compound & method & result \\
\hline
TiC electrode on a HfO₂/SiO₂ gate dielectric (1.8 nm/0.7 nm) with 3 oxygen-plane and 4 contact-plane vacancies and the second plane containing 3 nitrogen and 1 oxygen & PBEsol rigid separation & interfacial separation energy 10.9 J/m2 \\
NiSi₂ in the type-B orientation on silicon with a substrate doping of 3 × 10²⁰ cm⁻³ & DFT (PBEsol) & interfacial separation energy 2.65 J/m2 \\
ZrN/1.8 nm HfO₂/0.7 nm SiO₂ (O-plane vacancies: 3, contact-plane vacancies: 4) & DFT (PBE) & interfacial separation energy 8.50 J/m2 \\
platinum over an initial layer of ruthenium on BO₂-terminated BaZrO₃ strained by −0.5% with calcium and titanium incorporated at the dielectric surface & DFT (PBEsol) & interfacial separation energy 3.84 J/m2 \\
Ti Σ7(21-30) with Ni & VASP (PBEsol) & interfacial separation energy 3.80 J/m2; energy change on solute segregation -0.853 eV per solute; segregation energy ΔE_seg for the least favourably bound solute atom -0.853 eV \\
MoC/HfO₂/SiO₂ (t_HfO₂ = 2.2 nm, t_SiO₂ = 0.5 nm, 1 C + 2 N in the O plane) & PBEsol rigid separation & interfacial separation energy 7.49 J/m2 \\
Σ5(210) W boundary containing B solute & VASP (PBEsol) & interfacial separation energy 6.34 J/m2; energy change on solute segregation -4.79 eV per solute; Rice–Wang embrittling potency -1.12 eV per solute; segregation energy ΔE_seg for the least favourably bound solute atom -4.79 eV \\
B-doped Cu Σ11(113) grain boundary & our DFT code (PBE) & interfacial separation energy 3.04 J/m2; energy change on solute segregation -1.17 eV per solute; segregation energy ΔE_seg for the least favourably bound solute atom -1.17 eV; excess volume per GB area ΔV/A 0.246 Å \\
Be-doped Ru (101̄2) twin boundary & DFT (PBE) & interfacial separation energy 5.33 J/m2; Rice–Wang embrittling potency 0.193 eV per solute; segregation energy ΔE_seg for the least favourably bound solute atom -1.10 eV; excess volume per GB area ΔV/A 0.314 Å \\
TiN/2.75 nm HfO₂/0.4 nm SiO₂ (cap plane: 2 Al + 1 Ta, O-plane vacancies: 3, contact-plane vacancies: 4) & DFT (PBEsol) & interfacial separation energy 9.12 J/m2 \\
TaC/HfO₂/SiO₂ (t_HfO₂ = 2.75 nm, t_SiO₂ = 0.5 nm, O plane with 3 N, contact plane with 4 Ru) & DFT (PBE) & interfacial separation energy 4.57 J/m2 \\
NbN/HfO₂ (2.5 nm)/SiO₂ (0.4 nm) with 3 Sc in the cap plane and 2 N in the oxygen plane & PBEsol rigid separation & interfacial separation energy 4.57 J/m2 \\
2.4 nm HfO₂ film on 0.7 nm SiO₂ with a top electrode of HfN and 3 N in the oxygen atomic layer & DFT (PBEsol) & interfacial separation energy 8.54 J/m2 \\
Σ5(210) Cu boundary containing Ag solute & our DFT code (PBE) & interfacial separation energy 2.21 J/m2; energy change on solute segregation -0.535 eV per solute; Rice–Wang embrittling potency 0.169 eV per solute; segregation energy ΔE_seg for the least favourably bound solute atom -0.535 eV \\
CoSi2 on Si, type B, 1/3 Al in plane 1, doped to 3 × 10²⁰ cm⁻³ & DFT (PBEsol) & interfacial separation energy 3.10 J/m2; depth of the Fermi energy within the bands of the slab itself 0.00 eV \\
Pt/GaP(110) & DFT (PBEsol) & interfacial separation energy 5.28 J/m2; interface slope parameter S 0.083 \\
Σ5(310) Cu boundary containing Ti solute & DFT (PBE) & interfacial separation energy 2.96 J/m2; energy change on solute segregation -1.00 eV per solute; segregation energy ΔE_seg for the least favourably bound solute atom -1.00 eV \\
Y₃Si₅–Si junction with doping density N = 3 × 10²⁰ cm⁻³ & DFT (PBE) & interfacial separation energy 2.64 J/m2 \\
Ru (101̄1) TB + Be + Cu & VASP (PBEsol) & interfacial separation energy 5.47 J/m2; Rice–Wang embrittling potency 0.637 eV per solute; excess volume per GB area ΔV/A 0.812 Å \\
Ca on 3-plane MgS on InP(110) & DFT (PBEsol) & interfacial separation energy 1.19 J/m2 \\
Σ5(210) boundary in copper decorated with boron and calcium & VASP (PBEsol) & interfacial separation energy 2.61 J/m2; energy change on solute segregation -1.54 eV per solute; excess volume per GB area ΔV/A 1.09 Å \\
Au/BeTe(1 ML)/GaP(110) & DFT (PBEsol) & interfacial separation energy 1.35 J/m2 \\
Cu Σ5(210) with B and Nb & our DFT code (PBE) & interfacial separation energy 3.09 J/m2; Rice–Wang embrittling potency -0.718 eV per solute; excess volume per GB area ΔV/A 0.945 Å \\
Zr-doped Cu Σ11(113) grain boundary & DFT (PBE) & interfacial separation energy 2.94 J/m2; energy change on solute segregation -0.609 eV per solute; Rice–Wang embrittling potency -0.233 eV per solute; segregation energy ΔE_seg for the least favourably bound solute atom -0.609 eV \\